First-principles data

rhombohedral GaAl$_3$BP$_5$ in #160 by GFN1-xTB (tight binding) → lowest optical phonon at the zone centre (negative if imaginary) 60.09 cm⁻¹
trigonal In$_3$Ga$_4$BP$_8$ in #156 by PET-OMAD-S (machine-learned potential) → lowest optical phonon at the zone centre (negative if imaginary) 31.14 cm⁻¹
rhombohedral CsIn$_4$I$_5$ (cesium indium iodide) in #166 by GGA-PBEsol → lowest optical phonon at the zone centre (negative if imaginary) 24.67 cm⁻¹
monoclinic HfSnS$_3$Se in #6 by SevenNet-0+D3(BJ) (machine-learned potential) → lowest optical phonon at the zone centre (negative if imaginary) 59.97 cm⁻¹
tetragonal intermetallic SrPd$_2$Pb$_2$ in #129 by HSE06 → lowest optical phonon at the zone centre (negative if imaginary) -29.82 cm⁻¹
MnCoHfSi2 in I-4m2 by MACE-MPA-0 (machine-learned potential) (remark: doubtful: it relaxed to a cell whose proportions differ from the given one's by over 8%) → lowest optical phonon at the zone centre (negative if imaginary) 102.8 cm⁻¹
rhombohedral LuInSe$_2$ (lutetium indium selenide) in #166 by SevenNet-0 (machine-learned potential) → lowest optical phonon at the zone centre (negative if imaginary) 35.00 cm⁻¹
tetragonal Co$_5$Al$_4$Si (cobalt aluminum silicide) in #123 by r²SCAN → lowest optical phonon at the zone centre (negative if imaginary) 108.7 cm⁻¹
monoclinic MgTa$_5$O$_{12}$ (magnesium tantalum oxide) in #5 by MACE-MPA-0 (machine-learned potential) (remark: doubtful: it relaxed to a cell whose proportions differ from the given one's by over 8%) → lowest optical phonon at the zone centre (negative if imaginary) -53.41 cm⁻¹
tetragonal SrAgAs (strontium silver arsenide) in #109 by HSE06 → lowest optical phonon at the zone centre (negative if imaginary) 57.98 cm⁻¹
orthorhombic Hf$_3$Ta$_3$Si$_4$ (hafnium tantalum silicide) in #38 by PET-OMat-S (machine-learned potential) → lowest optical phonon at the zone centre (negative if imaginary) 88.67 cm⁻¹
hexagonal Ir$_6$Ge$_2$Si in #189 by GGA-PBEsol → lowest optical phonon at the zone centre (negative if imaginary) 35.56 cm⁻¹
orthorhombic CuSnPAs in #24 by PET-OMat-S (machine-learned potential) → lowest optical phonon at the zone centre (negative if imaginary) 71.03 cm⁻¹
trigonal intermetallic Eu$_6$Pt$_2$Au in #162 by PET-OMat-S (machine-learned potential) → lowest optical phonon at the zone centre (negative if imaginary) 40.62 cm⁻¹
CI2OS in P21/c by r²SCAN+D3(BJ) → lowest optical phonon at the zone centre (negative if imaginary) 19.33 cm⁻¹, mean electronic relative permittivity 4.742, long-wavelength refractive index (mean over directions) 2.178
rhombohedral intermetallic Cd$_6$Au in #148 by r²SCAN → lowest optical phonon at the zone centre (negative if imaginary) 19.17 cm⁻¹